crystal, case, theory, remark, stacking energy ΔE_stack relative to the AbBcA BaCcB registry [meV per unit cell], van der Waals gap (distance between facing atomic planes) [Å], potential step ΔV (upper minus lower vacuum) [mV]
bilayer of α-In2Se3 (fourfold side up) on α-In2Se3 (fourfold side down) with its upper layer shifted 5/12 of the cell's long diagonal from AbBcA AcBbA stacking, "at +2% biaxial strain, sites lettered from the bottom, anions in capitals, AbBcA BaCcB is at 1/3", r2SCAN+rVV10, not checked against measurements, 13.09, 3.086, 18.5